DFT results

formula	method	remark	result	experiment
P4/nmm SnO(001) on I-4 ZnGa2S4(100)	r²SCAN+rVV10 with HSE06 band edges	-	valence band offset (SnO relative to ZnGa2S4) 3.21 eV; conduction band offset (SnO relative to ZnGa2S4) -0.117 eV	-
cubic InSb(110) with a rock-salt NaH(100) overlayer	r²SCAN+rVV10 with HSE06 band edges	-	valence band offset (NaH relative to InSb) -2.14 eV; conduction band offset (NaH relative to InSb) 2.66 eV	-
tetragonal MgH2(110) with a brownmillerite Ba2In2O5(100) overlayer	r²SCAN+rVV10 with HSE06 band edges	-	valence band offset (Ba2In2O5 relative to MgH2) 1.91 eV; conduction band offset (Ba2In2O5 relative to MgH2) -0.786 eV	-
I-42m Cu2CdSiTe4(001) on F-43m InP(100), fit 2	r²SCAN+rVV10 with HSE06 band edges	-	valence band offset (Cu2CdSiTe4 relative to InP) -0.231 eV; conduction band offset (Cu2CdSiTe4 relative to InP) -0.473 eV	-
cubic Ba2MgWO6(110) with an orthorhombic NdGaO3(001) overlayer	r²SCAN+rVV10 with HSE06 band edges	4f levels left out	valence band offset (NdGaO3 relative to Ba2MgWO6) 0.269 eV; conduction band offset (NdGaO3 relative to Ba2MgWO6) 1.65 eV	-
orthorhombic Zn2SnO4(010) [spinel (110)] with a tetragonal HfO2(100) overlayer, coincidence cell 3	r²SCAN+rVV10 with HSE06 band edges	-	valence band offset (HfO2 relative to Zn2SnO4) -1.19 eV; conduction band offset (HfO2 relative to Zn2SnO4) 2.30 eV	-
hexagonal MoS2(0001) with a hexagonal WSe2(0001) overlayer	r²SCAN+rVV10 with HSE06 band edges	-	valence band offset (WSe2 relative to MoS2) 0.631 eV; conduction band offset (WSe2 relative to MoS2) 0.600 eV	the interface of WSe2 with MoS2: valence band offset 0.83 eV (in size, atomically thin van der Waals heterostructure, micro-beam XPS and STM/STS), conduction band offset 0.76 eV (WSe2's edge is the higher, stacked monolayer heterobilayer)
trigonal MgI2(0001) with an orthorhombic SrV2O6(100) overlayer	r²SCAN+rVV10 with HSE06 band edges	-	valence band offset (SrV2O6 relative to MgI2) -3.30 eV; conduction band offset (SrV2O6 relative to MgI2) -3.24 eV	-
R-3 TiNb3O6(11-20) on Fd-3m Si(111), fit 2	r²SCAN+rVV10 with HSE06 band edges	-	valence band offset (TiNb3O6 relative to Si) -0.342 eV; conduction band offset (TiNb3O6 relative to Si) -0.109 eV	-
rhombohedral Ba3As2O8(0001) with a cubic Rb2PtCl6(111) overlayer	r²SCAN+rVV10 with HSE06 band edges	-	valence band offset (Rb2PtCl6 relative to Ba3As2O8) -1.11 eV; conduction band offset (Rb2PtCl6 relative to Ba3As2O8) -4.37 eV	-
trigonal HfS2(0001) with a cubic Mg2Sn(111) overlayer	r²SCAN+rVV10 with HSE06 band edges	-	valence band offset (Mg2Sn relative to HfS2) 1.80 eV; conduction band offset (Mg2Sn relative to HfS2) -0.00427 eV	-
R3m InGaZnO4(11-20) on C2/c Ba2ZnO3(001)	r²SCAN+rVV10 with HSE06 band edges	-	valence band offset (InGaZnO4 relative to Ba2ZnO3) -0.911 eV; conduction band offset (InGaZnO4 relative to Ba2ZnO3) -2.39 eV	-
Pnma ScAlO3(001) on C2/m Ca3V2O8(100)	r²SCAN+rVV10 with HSE06 band edges	-	valence band offset (ScAlO3 relative to Ca3V2O8) 0.591 eV; conduction band offset (ScAlO3 relative to Ca3V2O8) 2.12 eV	-
orthorhombic SrSi6N8(100) with a rhombohedral BaGeF6(11-20) overlayer	r²SCAN+rVV10 with HSE06 band edges	-	valence band offset (BaGeF6 relative to SrSi6N8) -4.78 eV; conduction band offset (BaGeF6 relative to SrSi6N8) -0.669 eV	-
rhombohedral RbSmSe2(0001) with a hexagonal BN(0001) overlayer	r²SCAN+rVV10 with HSE06 band edges	4f levels left out	valence band offset (BN relative to RbSmSe2) -4.32 eV; conduction band offset (BN relative to RbSmSe2) -1.31 eV	-
trigonal BaSb2O6(10-12) with a trigonal CaSb2O6(10-12) overlayer	r²SCAN+rVV10 with HSE06 band edges	-	valence band offset (CaSb2O6 relative to BaSb2O6) 0.149 eV; conduction band offset (CaSb2O6 relative to BaSb2O6) 0.0877 eV	-